First-principles data

[rev-vdW-DF2//r2SCAN+rVV10] fluorinated rutile SnO2 (110) facet with 9.3 × 10¹⁴ F atoms/cm², reaction Sn* + 4 F* + 4 Htfac(g) → Sn vacancy + Sn(tfac)4(g) + 4 HF(g) (tfac = trifluoroacetylacetonate) at a top Sn atom (originally bonded to 5 O and 1 F), simulation cell with a 1.29 nm² cross-section parallel to the surface (remark: r2SCAN+rVV10 missed its lab check on which materials etch; sensitive to the slab's thickness; the last uptake includes an O atom's return to its site): overall reaction energy, normalised to the number of atoms removed = 4.93 eV
[optB88-vdW//rev-vdW-DF2] reaction Cu(hfac)(cod)* → Cu(hfac)* + cod* on Al-terminated θ-CuAl2(001) precovered with 1.6 CH3CH(CH2)CH3 per nm², 1.83 nm² cell, cod: 1,5-cyclooctadiene, hfac: hexafluoroacetylacetonate (remark: the same calculation in rev-vdW-DF2 missed its lab check on clean surfaces' barriers; the surface itself rearranges; an adsorbed state may be short-lived; it may split as it lands; the layer has a lower arrangement that the search missed; the saddle has no imaginary mode on a rigid slab; the layer rearranges into a lower form than its reference; further bonds break past the saddle): activation energy from the adsorbed reactant = 1.07 eV
[harmonic transition-state theory on RPBE//rev-vdW-DF2] CH2CC* → CHCC* + H* on η2-CuAl(001) (Al/Cu-terminated, axis convention b < c < a): log10 k_fwd (s⁻¹) at 200 °C = 2.5, log10 k_fwd (s⁻¹) at 300 °C = 4.4, log10 k_fwd (s⁻¹) at 400 °C = 5.8, log10 k_b (s⁻¹ per site, unit coverages) at 300 °C = 7.5
[r2SCAN with a full core hole] amorphous ternary oxide containing indium and zinc in a mole ratio of 5 to 1, O atom (neighbours In at 2.18 Å (which has 6 O), In at 2.18 Å (6 O), In at 2.39 Å (6 O), In at 2.50 Å (6 O)), quenched structure 2, no defects, broadening of 1 eV, energy axis shifted so the ZnO peak matches experiment (remark: such values missed their lab check; a learned potential made the glass): X-ray absorption onset E_onset at the O K edge (0.25 Mb criterion) = 531.20 eV, O K-edge absorption centroid position in the 528–548 eV window = 537.55 eV, E_peak (O K-edge XAS, peak 1 of 3) = 533.2 eV, energy position of oxygen K-edge XANES peak 2 of 3 = 536.3 eV, O K-edge absorption peak energy (3rd of 3 peaks) = 539.2 eV